## amorphous In-Ga-Zn oxide (In:Ga:Zn = 1:3:6), Zn atom (bonded to 3 O; 3.81 Å from the defect) at an O vacancy (charge 0; the missing O was bonded to 2 Ga and 1 Zn; nearest metals Ga at 1.3 Å, Ga at 1.7 Å, Zn at 2.3 Å, Ga at 3.1 Å and Zn at 3.1 Å)
DFT (r2SCAN) results
remark: such values missed their lab check; a learned potential made the glass
QCC C_Q for Zn-67: 55.4 MHz
asymmetry parameter of the nuclear quadrupole interaction: 0.52

## dried amorphous SiO2, with strained, exposed Si and 1.4 free OH per nm², reaction PH3 → PH2* + H* (opening one of the surface's Si-O bonds), 1.45 nm² cell
r2SCAN+rVV10 results
remark: not checked against measurements; one patch of a glass that a learned potential made; the slab has a lower form
annealed-surface reaction energy, separated reactants to adsorbed products: -0.67 eV

## adsorbed silver cluster of 2 atoms on clean monoclinic HfO2(-111), energetically best arrangement flat on the substrate
r2SCAN+rVV10 results
shortest Ag-Ag distance in the cluster: 2.59 Å
shortest distance to a surface O atom: 2.23 Å
total Bader charge of the cluster: 0.06 e
total Hirshfeld spin moment of the cluster: 0.0 μ_B
cluster adhesion energy referenced to the unrelaxed gas-phase cluster in its supported shape (positive means bound): 1.89 eV

## amorphous InZnO_x (In/Zn = 1/2), O atom (bonded to 2 In and 2 Zn; 3.87 Å from the defect) at interstitial H (charge -1; as a hydroxyl; nearest metals Zn at 2.3 Å, Zn at 2.4 Å, Zn at 2.5 Å, In at 2.8 Å and Zn at 3.0 Å)
DFT (r2SCAN) results
remark: such values missed their lab check; a learned potential made the glass; metals trap two of the electrons, and in HSE06 such forms are almost never as stable as charge +1
¹⁷O quadrupole coupling constant (C_Q): 2.77 MHz
asymmetry parameter of the nuclear quadrupole interaction: 0.72

## interstitial H near the interface of Si4O5N2 on Si(001), 0.5 Å into the amorphous Si4O5N2 from interface 1, bonded to 1 Si at charge +1, bonded to 1 Si at charge -1
hybrid DFT (HSE06) results
remark: one site in one model
net spin moment of the cell at charge +1: 0.00 μ_B
closest-neighbor bond length of the H atom, to Si, charge state +1: 1.478 Å
Q(H) from IAO analysis, charge state +1: -0.12 e

## bare (0001) face of ruthenium, reaction Ru(C6H6)(chd) → C12H13Ru* + H* (by C-H scission; Ru(C6H6)(chd) = (benzene)(1,3-cyclohexadiene)ruthenium) at a full inhibitor layer of aniline (bound by aniline → C6H6N* + ½ H2; 1.9 per nm²), surface cell area 1.57 nm²
rev-vdW-DF2//r2SCAN+rVV10 results
remark: not checked against measurements; a spectator ligand has slipped on or left its metal; an unconfirmed saddle; the top may be a constrained point on the way into the layer
apparent activation energy relative to the separated reactants: 0.18 eV
activation barrier relative to the adsorbed state: 1.05 eV
shift of the transition-state energy by the inhibitor, inhibited less uninhibited surface, each at its best site: 2.80 eV

## adsorbate-free Cu (111) facet, Al atom (in Al2Cl5; bonded to 3 Cl, and to 3 Cu of the surface; one of 2 alike) of reacted Al2Cl6 (split into Al2Cl5 (on Cu) and Cl (on Cu)), coverage 1.14 × 10¹⁴ cm⁻²
r2SCAN+rVV10 results
remark: other products may be lower
shortest Al–Cl bond length: 2.17 Å
longest Al–Cl bond: 2.29 Å
shortest Al–Cu_surf bond distance: 2.47 Å
longest Al–Cu bond length to the surface: 2.64 Å
Δz above the uppermost heavy atom of the adsorbate-free surface: 2.2 Å

## F + Ba system (two neutral atoms in free space), lowest-energy state found, μ > 0 for Ba(δ+) polarity
scalar-relativistic r2SCAN results
dipole moment with the atoms 0.2 Å apart: 3.21 D
dipole moment with the atoms 0.25 Å apart: 2.02 D
dipole moment with the atoms 0.3 Å apart: 2.92 D
dipole moment with the atoms 0.35 Å apart: -1.50 D
dipole moment with the atoms 0.4 Å apart: -0.85 D
dipole moment with the atoms 0.45 Å apart: -0.52 D